[r²SCAN on r²SCAN+rVV10 geometries] freestanding (001)-oriented ZrO₂ thin film 8 cation layers thick, cut from the ferroelectric orthorhombic Pca2_1 phase, polar c axis, 2 H₂O adsorbed on each surface per 27 Å² cell, surfaces labeled by the as-cut polarization (remark: not checked against measurements; the film left that phase as it relaxed, and what it became depends on the search): surface excess energy per unit area relative to the parent crystal and gaseous H₂O at 0 K, averaged over both sides = -0.209 J/m2, energy with respect to the bulk monoclinic (P21/c) phase and isolated H₂O at 0 K = 6.5 meV per cation
[one-shot HSE06 on r²SCAN+rVV10 orbitals and geometries] freestanding (101)-oriented HfO₂ thin film 8 cation layers thick, cut from the ferroelectric orthorhombic Pca2_1 phase, polar along c, each face carrying 1 × 2 Cl in place of 1 O per 36 Å² (remark: not checked against measurements; includes the effect of the field from its faces' net charge; it may have no barrier to the lower form; only metastable): excess energy normalised to surface area, averaged over both sides, taking the crystal and free HCl and H₂O at 0 K as zero = 0.766 J/m2, formation energy relative to bulk monoclinic P21/c and gas-phase HCl and H₂O at 0 K = 289.5 meV per cation